Simulation summary

HSE06 on r2SCAN geometries run on one additional La atom in a low-density amorphous SiO2 network, defect charge 0, energetically preferred site of each cell, arithmetic mean over cells (remark: not checked against measurements; the glass is a bond-switching model) finished: solution energy (against a free La atom) = -3.27 eV
HSE06 on r2SCAN geometries run on amorphous Ga-Zn oxide (Ga:Zn = 2:1), Ga atom (bonded to 4 O; 2.94 Å from the defect) at an O vacancy holding one H (charge +1; as H on metal; the missing O was bonded to 3 Ga; nearest metals Ga at 1.8 Å, Ga at 1.9 Å, Ga at 2.9 Å, Ga at 3.5 Å and Zn at 3.5 Å) (remark: such values missed their lab check; a learned potential made the glass) finished: quadrupole coupling C_Q of ⁷¹Ga = 27.5 MHz
rev-vdW-DF2 run on reaction Al(N(CH3)2)2(CH3)* → Al(N(CH3)2)(CH3)* + N(CH3)2* on Al-terminated Al3Ti(110) precovered with 8.6 C per nm², cell cross-section 1.4 nm^2 (remark: this method missed its lab check on clean surfaces' barriers; the layer has a lower arrangement that the search missed; the surface itself rearranges; counts from the reactant's rearranged layer; may include a further rebuilding of the surface; it binds differently on the clean surface) finished: energy of the transition state less that on the clean surface, both relative to the gas = -2.03 eV
optB88-vdW//rev-vdW-DF2 run on *SiF2CH3 → *SiFCH3 + *F on Mo5Si3(110) (Si-terminated) (remark: not checked against measurements) finished: reaction energy (each species adsorbed separately) = 0.16 eV
r2SCAN+rVV10 run on Pd_4 on Si(111):CH3, one CH3 per outermost Si atom (remark: this method missed its lab check; reactions weren't searched for, so a lower one may exist) finished: energy of a form that breaks surface bonds, relative to the lowest intact form = 0.34 eV
RPBE on rescaled rev-vdW-DF2 geometries run on Ni-terminated δ-Ni2Si(100) with Ir substituted for one Si atom 3.1 Å below the surface, lattice parameters b < a < c (remark: the same calculation in rev-vdW-DF2 missed its lab check on pure metals; the clean slab may be magnetic; a whole plane shifted sideways, so it may depend on the slab's size) finished: substitution energy (Ir taken from solid Ir, Si returned to solid Si) = 2.41 eV
r2SCAN+rVV10 run on (001) facet of monoclinic ZrO2 hydroxylated to 7.5 bridging OH sites per nm², gain peak (mostly the umbrella of CH3 bonded to Si) in the infrared difference spectrum (after less before, reacting groups only, field normal to the surface, 20 cm-1 line width) of the step O-H* + SiMe3(NMe2) → O-SiMe3* + HNMe2, supercell cross-section 1.1 nm² (remark: such values missed their lab check in r2SCAN+rVV10; the product may have lower forms) finished: harmonic wavenumber = 1264 cm-1
optB86b-vdW on r2SCAN geometries run on trigonal NNb2 (P-31m), Sn diffusion by exchange with a vacancy, replacing niobium, with a niobium-site vacancy as its partner (remark: the same calculation in r2SCAN missed its lab check) finished: activation energy of diffusion at a fixed vacancy concentration = 2.80 eV
HSE06 ΔSCF on r2SCAN+rVV10 geometries run on monoclinic HfO2(-111) fluorinated to 18.3 F atoms/nm², C atom (bonded to 3 H and C) of intact adsorbed BuSH, adsorbate coverage of 0.76 per nm² (remark: not checked against measurements; the surface is metastable, as it has a lower form; a bond of the surface opens) finished: core-level C 1s binding-energy shift (relative to C bonded to 3 H and C in gaseous BuSH) = -0.30 eV
harmonic transition-state theory on RPBE//rev-vdW-DF2 run on reaction SiH3Cl* → SiH2Cl* + H* on Si-terminated C54-TiSi2(111) precovered with 3.9 (Cp) per nm², cell cross-section 1.82 nm^2 (remark: the layer has a lower arrangement that the search missed; the barrier may be too high, as the path starts above the reactants' lowest state; the path may rise further; only an estimate, as no saddle converged) finished: log10 of the reaction probability per collision from the gas (300 °C, if the layer doesn't block it) = -16.0
optB88-vdW//rev-vdW-DF2 run on WO2Cl2* dissociation into WO2Cl* and Cl* on the Si-terminated (112) surface of tetragonal WSi2 with 7.2 preadsorbed H atoms per nm², cell cross-section 1.24 nm^2 (remark: the same calculation in rev-vdW-DF2 missed its lab check on clean surfaces' barriers; the layer rearranges into a higher form than its reference, and a lower one may exist; the saddle has no imaginary mode on a rigid slab) finished: activation barrier from the adsorbed reactant = 0.70 eV
RPBE run on In solute atom at the [001] symmetric tilt Σ5 (310) grain boundary in face-centred cubic Ir, area per solute atom of 0.94 nm² (remark: only its sign in r2SCAN was checked against measurements) finished: Rice-Wang change in the work of separation per solute atom (negative if embrittling) (solute at its most stable site on either fracture surface) = -1.45 eV
DD-RSH-CAM run on Mg3CdTe4 (P-43m), interstitial Pt, an ordered alloy finished: distance from the Pt atom to its nearest neighbour, Te (charge +2) = 2.47 Å, distance from the Pt atom to its nearest neighbour, Te (charge +1) = 2.52 Å, distance from the Pt atom to its nearest neighbour, Te (charge 0) = 2.70 Å, distance from the Pt atom to its nearest neighbour, Mg (charge -1) = 2.60 Å
transition-state theory on r2SCAN+rVV10 run on Re adatom on W(100) (remark: this method missed its lab check on barriers; the slab's magnetism may be an artefact) finished: rate per path of hopping in the second easiest direction (25 °C) = 6.5e-29 s⁻¹, rate per path of hopping in the second easiest direction (100 °C) = 9.6e-21 s⁻¹, rate per path of hopping in the second easiest direction (250 °C) = 2e-11 s⁻¹, rate per path of hopping in the second easiest direction (400 °C) = 2.9e-06 s⁻¹
HSE06 on r2SCAN+rVV10 geometries run on perovskite KTaO3, (110) film at -2% biaxial strain, space group Cmmm (remark: not checked against measurements) finished: theoretical band gap = 3.57 eV
harmonic transition-state theory on optB88-vdW//rev-vdW-DF2 run on cleavage of HI* to H* + I* on Rh(111) with a preadsorbed F adlayer of areal density 11.9 nm⁻², cell cross-section 1.01 nm^2 (remark: the same calculation in rev-vdW-DF2 missed its lab check on clean surfaces' barriers; an adsorbed state may be short-lived; no saddle, as the path falls straight to the products) finished: log10 of the forward rate constant in s⁻¹ (200 °C) = 11.0, log10 of the forward rate constant in s⁻¹ (300 °C) = 11.2, log10 of the forward rate constant in s⁻¹ (400 °C) = 11.3